First-principles data

When InMe3 adsorbed on bare Ta(110) (coverage 0.81 per nm², intact) is calculated with rev-vdW-DF2 (remark: at best metastable, as a reacted form is lower in r2SCAN+rVV10), the shortest bond from adsorbate In to surface Ta is 2.85 Å.